PBEsol run on Cu3P2 [P42/nmc] finished: calculated density = 5.717 g/cm3, mean nearest-neighbour (NN) spacing = 2.269 angstrom, a-axis length = 7.471 angstrom, lattice parameter c = 10.51 angstrom, average distance from the Cu site to the atoms in its nearest-neighbour shell = 2.297 angstrom
HSE06 run on CdPb5SeTe5 [P3m1] finished: calculated density = 7.939 g/cm3, mean nearest-neighbour (NN) spacing = 3.145 angstrom, a-axis length = 4.514 angstrom, lattice parameter c = 22.11 angstrom, mean Cd-site bond distance (CN = 6) = 3.027 angstrom
r²SCAN run on TlFe6Ge [P4/mmm] finished: calculated density = 9.564 g/cm3, mean nearest-neighbour (NN) spacing = 2.592 angstrom, a-axis length = 3.810 angstrom, lattice parameter c = 7.319 angstrom, mean Tl-site bond distance (CN = 12) = 2.717 angstrom
r²SCAN run on SnAgCs2Br5Cl [I4mm] finished: calculated density = 4.557 g/cm3, mean nearest-neighbour (NN) spacing = 2.966 angstrom, a-axis length = 7.874 angstrom, lattice parameter c = 10.90 angstrom, mean Sn-site bond distance (CN = 6) = 2.758 angstrom
r²SCAN run on CaFr4P2 [R-3m] finished: calculated density = 4.407 g/cm3, mean nearest-neighbour (NN) spacing = 3.288 angstrom, a-axis length = 6.482 angstrom, lattice parameter c = 30.88 angstrom, mean Ca-site bond distance (CN = 2) = 2.697 angstrom
HSE06+D3 run on C4H10F4PbS2 [P21/c] finished: calculated density = 2.931 g/cm3, mean nearest-neighbour (NN) spacing = 1.388 angstrom, a-axis length = 7.239 angstrom, length of lattice vector b = 11.64 angstrom, lattice parameter c = 12.25 angstrom, conventional unit-cell parameter β = 117.2 deg
r²SCAN run on Cr2Pd3Ir3 [Fmmm] finished: calculated density = 14.66 g/cm3, mean nearest-neighbour (NN) spacing = 2.713 angstrom, a-axis length = 7.668 angstrom, length of lattice vector b = 7.677 angstrom, lattice parameter c = 7.695 angstrom, mean Pd-site bond distance (CN = 12) = 2.715 angstrom
r²SCAN run on Nb3Ni2Si3Ge [Cm] finished: calculated density = 7.194 g/cm3, mean nearest-neighbour (NN) spacing = 2.329 angstrom, a-axis length = 9.541 angstrom, length of lattice vector b = 3.834 angstrom, lattice parameter c = 7.487 angstrom, conventional unit-cell parameter β = 111.2 deg
r²SCAN run on TiNi5Cu10 [Cmmm] finished: calculated density = 8.899 g/cm3, mean nearest-neighbour (NN) spacing = 2.449 angstrom, a-axis length = 7.125 angstrom, length of lattice vector b = 10.00 angstrom, lattice parameter c = 5.115 angstrom, mean Ti-site bond distance (CN = 12) = 2.558 angstrom
r²SCAN run on PbSi5 [Fmm2] finished: calculated density = 3.989 g/cm3, mean nearest-neighbour (NN) spacing = 2.406 angstrom, a-axis length = 3.978 angstrom, length of lattice vector b = 9.622 angstrom, lattice parameter c = 30.25 angstrom, mean Pb-site bond distance (CN = 4) = 2.651 angstrom
PBEsol run on YRu3AlSn [P-6m2] finished: calculated density = 8.345 g/cm3, mean nearest-neighbour (NN) spacing = 2.659 angstrom, a-axis length = 5.527 angstrom, lattice parameter c = 4.045 angstrom, mean Sn-site bond distance (CN = 6) = 2.616 angstrom
r²SCAN run on Zn3Ni3Sc6BC2 [C2/m] finished: calculated density = 4.833 g/cm3, mean nearest-neighbour (NN) spacing = 2.222 angstrom, a-axis length = 9.851 angstrom, length of lattice vector b = 6.445 angstrom, lattice parameter c = 7.480 angstrom, conventional unit-cell parameter β = 101.7 deg
r²SCAN run on NiCsO2 [Cmcm], antiferromagnetic order between adjacent (010) planes finished: calculated density = 4.255 g/cm3, mean nearest-neighbour (NN) spacing = 2.102 angstrom
r²SCAN run on InLuCs2I6 [P4/mmm], 67% unlike-species pairs, P4/mmm ordering finished: calculated density = 4.413 g/cm3, mean nearest-neighbour (NN) spacing = 3.294 angstrom
PBEsol run on Cu2SiSTe2 [I4mm] finished: calculated density = 6.051 g/cm3, mean nearest-neighbour (NN) spacing = 2.427 angstrom, a-axis length = 3.607 angstrom, lattice parameter c = 18.67 angstrom, average distance from the Cu site to the atoms in its nearest-neighbour shell = 2.687 angstrom
PBEsol run on Mn2Sb3 [R-3c] finished: calculated density = 7.947 g/cm3, mean nearest-neighbour (NN) spacing = 2.539 angstrom, a-axis length = 6.489 angstrom, lattice parameter c = 16.34 angstrom, mean Mn-site bond distance (CN = 6) = 2.570 angstrom